Calculated properties

Calculations on a self-trapped hole center in a-InGaZnO$_4$ (peroxide configuration, q = +2) (residing within a few Å of an O atom with states at the top of the valence band, original first shell: 1 Ga at 1.79 Å, 2 Zn at 1.90 and 2.05 Å) with HSE06 (relaxed in HSE06) (remark: a learned potential made the glass; not checked against measurements, and a related check on crystals missed; one site in one model) yield an effective correlation energy U of -0.25 eV.